Computed values

## ZrPd7Au4 (space group P-1)
DFT-r2SCAN results
Zr-site V$_{zz}$: 3.03 ×10²¹ V/m²
η$_Q$(Zr): 0.28
modulus of the zirconium nuclear quadrupole coupling e²Qq/h: 12.9 MHz
position of the highest-frequency peak in the zirconium NQR spectrum: 3.81 MHz

## rhombohedral At2 Si1 Sm2 (space group R$\bar{3}$m)
r2SCAN+rVV10 results
atomic volume: 35.1 Å3/atom

## orthorhombic Ba2 O1 S1 (space group Cmc2$_1$)
r2SCAN+rVV10 results
NN Ba–O separation: 2.50 Å
NN Ba–S separation: 3.02 Å

## hexagonal Sb4 Y5 (space group P6$_3$/mcm)
r2SCAN+rVV10 results
plasma frequency: 2.40 eV
√⟨v_F²⟩: 2.82 ×10⁵ m/s
bulk resistivity × electron mean free path: 28.5 ×10⁻¹⁶ Ω m²
minimum plasma energy ħω_p: 2.00 eV
plasma frequency along the direction where it is highest: 3.04 eV
ρλ product along the best axis: 18.0 ×10⁻¹⁶ Ω m²